{"formula": "InGa2Al3As6 (indium gallium aluminum arsenide)", "sg": "Cm", "case": "-1.5% biaxial strain in the (001) plane", "xc": "PET-OMat-S+D3(BJ) (machine-learned potential)", "strain energy per atom [meV/atom]": 4.880, "avg. in-plane stress (+ = tension) [GPa]": -2.272}
{"formula": "AgAuS (silver gold sulfide)", "sg": "Fddd", "case": "-1.2% biaxial strain in the (001) plane", "xc": "GGA-PBEsol", "strain energy per atom [meV/atom]": 0.399, "avg. in-plane stress (+ = tension) [GPa]": -0.226}
{"formula": "α-cristobalite silica", "case": "-0.5% uniaxial strain along [001]", "xc": "non-SCC DFTB (tight binding)", "strain energy per atom [meV/atom]": 0.040, "stress along the uniaxial loading direction (positive for tension) [GPa]": -0.185}
{"formula": "Cu2CdSnO4 (copper cadmium tin oxide)", "sg": "P-3m1", "case": "+0.8% biaxial strain in the (11-20) plane", "xc": "r2SCAN meta-GGA", "strain energy per atom [meV/atom]": 1.079, "avg. in-plane stress (+ = tension) [GPa]": 1.631}
{"formula": "γ-TiAl", "sg": "P4/mmm", "case": "+2.4% biaxial strain in the (100) plane, other dimensions held", "xc": "MEAM (force field)", "strain energy per atom [meV/atom]": 19.14, "avg. in-plane stress (+ = tension) [GPa]": 7.266}
{"formula": "CoNi3Si8 (cobalt nickel silicide)", "sg": "P4/mmm", "case": "+2% biaxial strain in the (001) plane, other dimensions held", "xc": "PET-OMAD-S (machine-learned potential)", "strain energy per atom [meV/atom]": 10.80, "avg. in-plane stress (+ = tension) [GPa]": 6.373}
{"formula": "ordered In0.75Ga0.25Se", "sg": "P3m1", "case": "-1% biaxial strain in the (0001) plane", "xc": "PBE+D3(BJ)", "strain energy per atom [meV/atom]": 1.763, "avg. in-plane stress (+ = tension) [GPa]": -0.871}
{"formula": "B2NSb", "sg": "P3m1", "case": "+1% biaxial strain in the (0001) plane", "xc": "SevenNet-0 (machine-learned potential)", "remark": "doubtful: it relaxed to a cell whose proportions differ from the given one's by over 8%", "strain energy per atom [meV/atom]": 1.987, "avg. in-plane stress (+ = tension) [GPa]": 2.782}
{"formula": "ordered Ba0.5Sr0.5NbO3", "sg": "P4/mmm", "case": "-2.25% biaxial strain in the (001) plane", "xc": "MACE-MPA-0 (machine-learned potential)", "strain energy per atom [meV/atom]": 16.73, "avg. in-plane stress (+ = tension) [GPa]": -9.123}
{"formula": "CoNiSi4 (cobalt nickel silicide)", "sg": "P4/mmm", "case": "-2.4% uniaxial strain along [100], other dimensions held", "xc": "PET-OMAD-S (machine-learned potential)", "strain energy per atom [meV/atom]": 6.816, "stress along the uniaxial loading direction (positive for tension) [GPa]": -7.242}
{"formula": "W2MoSi6 (tungsten molybdenum silicide)", "sg": "C222", "case": "+1% biaxial strain in the (001) plane", "xc": "GGA-PBE", "strain energy per atom [meV/atom]": 3.450, "avg. in-plane stress (+ = tension) [GPa]": 3.896}
{"formula": "V5B2Si T2 phase", "case": "+2% uniaxial strain along [001], other dimensions held", "xc": "r2SCAN meta-GGA", "remark": "doubtful", "strain energy per atom [meV/atom]": 5.711}
{"formula": "ordered In0.75Ga0.25As", "sg": "Pmm2", "case": "+1% biaxial strain in the (001) plane", "xc": "GGA-PBEsol", "strain energy per atom [meV/atom]": 1.115, "avg. in-plane stress (+ = tension) [GPa]": 0.716}
{"formula": "Mg3S2Se", "sg": "P-3m1", "case": "-1% biaxial strain in the (11-20) plane", "xc": "PET-MAD-S 1.6 (machine-learned potential)", "strain energy per atom [meV/atom]": 1.879, "avg. in-plane stress (+ = tension) [GPa]": -1.647}
{"formula": "cinnabar-type mercury selenide", "case": "-1% biaxial strain in the (0001) plane", "xc": "SevenNet-l3i5+D3(BJ) (machine-learned potential)", "strain energy per atom [meV/atom]": 0.561, "avg. in-plane stress (+ = tension) [GPa]": -0.352}
{"formula": "ordered HgS0.5Te0.5", "sg": "P-4m2", "case": "+0.5% biaxial strain in the (001) plane", "xc": "GGA-PBEsol", "strain energy per atom [meV/atom]": 0.197, "avg. in-plane stress (+ = tension) [GPa]": 0.210}